Computed values

CaNiH3 in Pm-3m, spin-orbit: if heavy by r2SCAN => resistivity at 300 K of a square wire 8 nm wide in r2SCAN, with any correction for spin-orbit coupling 5.8 μΩ cm